Task: estimate the HSE06 result for the point defect Mn$_{\mathrm{i}}$ in zinc-blende Si$_{0.5}$Ge$_{0.5}$ [F$\bar{4}$3m] (ordered alloy, ground-state structure in each charge state) (remark: the spin is unsure; a charge isn't stable at this strain; not checked against measurements).
Answer: change in formation energy at +2% biaxial strain in the (001) plane in the most favourable orientation (charge 0) -131 meV

Task: estimate the HSE06 result for Li on Mg's site next to a vacancy of Mg in MgO [Fm-3m] (in its lowest form at each charge) (remark: the supercell may bias an open shell's anisotropy; a charge isn't stable at this strain; not checked against measurements).
Answer: change in formation energy at +2% biaxial strain in the (001) plane in the most favourable orientation (charge -1, Fermi level at the valence band top) -151 meV